PBEsol+DMFT run on β1-Ni3Si finished: largest long-lived d-shell local moment in the paramagnetic state = 0.066 μB, largest instantaneous d-electron local moment = 1.002 μB, quasiparticle mass enhancement factor m*/mb = 1.483
HSE06 run on hexagonal MgTe2Ti [#194] (remark: doubtful: it includes the strain energy of another functional's geometry) finished: enthalpy of formation = -0.73 eV per atom